Computed values

GaAlN2 in F-43m, (331) surface
functional: r2SCAN
remark: may be polar
specific surface energy: 2.8 J m-2

InGaN2 in Pna21
functional: r2SCAN
ρ: 6.63 g/cm3
cohesive energy: 4.06 eV/atom